Simulation summary

HSE06 ΔSCF on r2SCAN+rVV10 geometries run on (101) face of alpha-cristobalite SiO2 carrying 4.9 hydroxyls per square nanometre as single silanols, C atom (in C13H17Hf; bonded to 3 C and Hf; one of 2 alike) of the adsorbed product of the step O-H* + Hf(MeCp)2Me(OMe) → O-Hf(MeCp)2Me* + MeOH, coverage 0.61 × 10¹⁴ cm⁻² (remark: not checked against measurements; the product may have lower forms) finished: core-level C 1s binding-energy shift (relative to C bonded to 3 C and Hf in gaseous Hf(MeCp)2Me(OMe)) = 0.26 eV